Calculated properties

## OsRb3O4 (I4/mmm)
MACE-MPA-0 (machine-learned potential) results
wavenumber of the lowest-lying optical phonon at the Brillouin zone centre (negative if imaginary): 11.35 cm-1

## AgMo (Pmma)
EAM (force field) results
wavenumber of the lowest-lying optical phonon at the Brillouin zone centre (negative if imaginary): 61.45 cm-1